Calculated properties

[DFT (LDA)] WSeS (No. 12), 2D sheet, 1L: electron affinity (EA) = 3.94 eV
[LAK] ordered In₀.₂₅Ga₀.₂₅Al₀.₅Sb (No. 8), (010) slab, 4.4 Å thick: electron affinity (EA) = 3.59 eV